Q: What does PBE give for cubic In3 W1 in Fm-3m?
A: The average DOS within approximately ±0.4 eV of the Fermi level is 1.117 states/eV per atom, the max. Γ phonon freq. (computed cell) is 120.2 1/cm, the free-carrier plasma energy averaged over all directions is 5.063 eV and the direction-averaged ρλ is 10.94 10⁻¹⁶ Ω m².

Task: estimate the BLYP result for the (1 0 0) orthorhombic Ge1 Si1 Ti1 surface in Fdd2 (3.7 Å thin film).
Answer: average DOS within approximately ±0.4 eV of the Fermi level 0.774 states/eV per atom

Task: estimate the r2SCAN result for neutral interstitial Mo in trigonal Mo1 S2 Se2 Ti1 in P3m1 (24-atom simulation cell).
Answer: average DOS within approximately ±0.4 eV of the Fermi level 0.489 states/eV per atom

Q: What does PBE give for rhombohedral Ge9 Sn1 in R3m?
A: The average DOS within approximately ±0.4 eV of the Fermi level is 0.056 states/eV per atom.